Task: estimate the optB88-vdW//r²SCAN+rVV10 result for the reaction MoOF4 → MoOF3* + F* at a full inhibitor layer of acetic acid (bound by AcOH → C2H3O2* + ½ H2; 7.4 per nm²) on bare W(110) (1.48 nm² cell) (remark: not checked against measurements; the inhibitors move aside, over an unknown barrier).
Answer: reaction energy from the separated reactants to the adsorbed products -0.65 eV

Task: estimate the HSE06-D3(BJ)//r²SCAN+rVV10 result for the reaction Ru(chd)(CO)2* + H2 → Ru(chd)(CO)(H2)* + CO (with the co-reactant's H-H bond parted) on amorphous SiO2 with 4.1 OH per nm², carrying the product of Ru(chd)(CO)3 → Ru(chd)(CO)2* + CO (lateral cell area: 1.45 nm²) (remark: not checked against measurements; one patch of a glass that a learned potential made; the precursor's own reaction is doubtful; the slab has a lower form).
Answer: reaction energy from the separated reactants to the adsorbed products 1.10 eV, ΔE_rxn (separated reactants → separated products) 1.23 eV and byproduct desorption energy, E_des 0.13 eV

Q: What does r²SCAN+rVV10 give for the reaction O-[C4H12NSi]* + Hf(OtBu)4 → O-Hf(OtBu)3* + [C4H12NSi]OtBu (Hf(OtBu)4 = tetrakis(tert-butoxo)hafnium) at a full inhibitor layer of bis(dimethylamino)dimethylsilane (bound by SiMe2(NMe2)2 + H* → SiC4H12N* + C2H7N; 1.7 per nm²) on OH-terminated amorphous HfO2 (6.7 OH nm⁻²) (lateral cell area: 1.19 nm²) (remark: not checked against measurements; one patch of a glass that a learned potential made; the separated products may be too high)?
A: The ΔE_rxn (separated reactants → separated products) is -0.42 eV.

Task: estimate the HSE06-D3(BJ)//r²SCAN+rVV10 result for the ligand transfer F* + GaCl3 → Cl* + GaFCl2, which hands Cl to a top Zn atom (originally bonded to 4 F and 1 O) on fluorinated w-ZnO(10-10) (11.9 F/nm²) (lateral cell area of 1.34 nm²) (remark: not checked against measurements; a surface atom is also pulled from its site; other bonds change too; the product has a lower form; the surface is metastable, as it has a lower form).
Answer: ΔE_rxn (separated reactants → separated products) 1.23 eV and reaction energy of the product desorption step 2.50 eV

Task: estimate the r²SCAN+rVV10//rev-vdW-DF2 result for the reaction RhCp(CO)2* → Rh(CO)2* + (Cp)* on Rh(211) (remark: this method puts whole depositions too far uphill; a bond is so stretched that an adsorbate may be little more than its pieces; the slab's lower magnetic state isn't used).
Answer: reaction energy with each species adsorbed separately -0.19 eV

Q: What does r²SCAN+rVV10//rev-vdW-DF2 give for the reaction Mo(NH)I2* → MoI2* + NH* on Mo/N-terminated β-Mo2N(001) (remark: this method puts whole depositions too far uphill; the program warned about an electronic state)?
A: The reaction energy with each species adsorbed separately is 0.17 eV.

Task: estimate the optB88-vdW//rev-vdW-DF2 result for the reaction B2* → 2 B* on Al-terminated γ-TiAl(110) (remark: not checked against measurements).
Answer: reaction energy with each species adsorbed separately 0.87 eV

Q: What does rev-vdW-DF2 give for the reaction Ta((CH3)3CN)(N(CH3)2)3(NH3)* → Ta((CH3)3CN)(N(CH3)2)3(NH2)* + H* on N-terminated ε-TaN(10-11) (remark: this method puts whole depositions too far uphill)?
A: The reaction energy with each species adsorbed separately is -1.74 eV.

Q: What does r²SCAN+rVV10//rev-vdW-DF2 give for SiH2F(a) → SiH2(a) + F(a) on Ti5Si3(0001)-Si/Ti (remark: not checked against measurements; run without spin, with rev-vdW-DF2's change with spin added; the program warned about an electronic state)?
A: The reaction energy with each species adsorbed separately is -0.79 eV.

Task: estimate the RPBE//rev-vdW-DF2 result for AlH3Cl(a) + MoOCl2(a) → MoHOCl2(a) + AlH2Cl(a) on a Mo(110) surface (remark: this method puts whole depositions too far uphill; a bond is so stretched that an adsorbate may be little more than its pieces; a pose with a barely broken bond is lower).
Answer: reaction energy with each species adsorbed separately -0.23 eV

Q: What does rev-vdW-DF2 give for ligand dissociation on Al/Sc-terminated Al3Sc(111) (*Al(CH3CH(CH2)CH3)(Cp) → *Al(Cp) + *CH3CH(CH2)CH3) (remark: this method puts whole depositions too far uphill)?
A: The reaction energy with each species adsorbed separately is -0.05 eV.

Task: estimate the rev-vdW-DF2 result for the elementary step SiCl3OCH3* + * → CH3O* + SiCl3* on Si-terminated NbSi2(10-12) (remark: not checked against measurements).
Answer: reaction energy with each species adsorbed separately -0.88 eV